Computed values

Task: estimate the r²SCAN+U result for Pb4Fe3O8Br in P4/mmm.
Answer: O 2p orbital occupancy per atom 5.1, DOS-weighted average of E − E_VBM over occupied O 2p states -2.92 eV, Br 4p orbital occupancy per atom 5.5 and DOS-weighted average of E − E_VBM over occupied Br 4p states -1.94 eV

Q: What does r²SCAN give for hexagonal K2RuO3 (potassium ruthenium oxide) in No. 176?
A: The DOS effective mass m_d* of the conduction band is 47 m_e, the CB effective density of states at 300 K is 8.2e+21 cm^-3, the energy offset of the next same-spin conduction band is 0.00 eV, the density-of-states mass m_d* for holes is 29 m_e, the VB effective density of states at 300 K is 4e+21 cm^-3 and the separation of the two highest valence bands in the VBM spin channel is 0.00 eV.

Task: estimate the r²SCAN shifted to the HSE06 gap result for Sr2CuUO6 in C2/m.
Answer: photon energy hν at the 1 per micron onset of direct absorption 3.29 eV, calculated onset–gap separation (E_onset − E_gap) 0.04 eV, photon energy hν at the 10 per micron onset of direct absorption 3.41 eV, direct contribution to the absorption coefficient at 589 nm 0.00 per μm and ideal solar cell efficiency η (thickness L = 0.5 μm, direct absorption) 2.3 %

Q: What does HSE06 give for CaPdO3 in Imma?
A: The calculated band gap E_g is 1.21 eV.

Task: estimate the r²SCAN result for trigonal intermetallic Hf2Pd3CuAl2 in No. 156.
Answer: intraband plasma frequency 3.77 eV, square root of the mean-square Fermi velocity 5.08 ×10⁵ m/s, interconnect figure of merit ρλ 19.4 ×10⁻¹⁶ Ω m², ω_p,min 1.85 eV, largest principal plasma frequency 4.42 eV and ρλ product along the best axis 14.6 ×10⁻¹⁶ Ω m²

Task: estimate the r²SCAN result for reedmergnerite (NaSi3BO8).
Answer: stiffness coefficient c45 0.0 GPa, stiffness coefficient c46 7.7 GPa and stiffness coefficient c56 -4.1 GPa

Task: estimate the r²SCAN result for tetragonal Pd5GeAs in No. 123.
Answer: PDOS(E_F) of palladium 4d orbitals per eV per atom of Pd 0.31, PDOS(E_F) of germanium 4s orbitals per eV per atom of Ge 0.051, PDOS(E_F) of germanium 4p orbitals per eV per atom of Ge 0.61, PDOS(E_F) of arsenic 4s orbitals per eV per atom of As 0.12 and PDOS(E_F) of arsenic 4p orbitals per eV per atom of As 0.30

Q: What does r²SCAN give for tetragonal TiTaCo2Ir2Zn2 in No. 115?
A: The stiffness coefficient c11 is 346 GPa, the stiffness coefficient c12 is 105 GPa, the stiffness coefficient c13 is 188 GPa, the stiffness coefficient c33 is 264 GPa, the stiffness coefficient c44 is 124 GPa and the stiffness coefficient c66 is 36.0 GPa.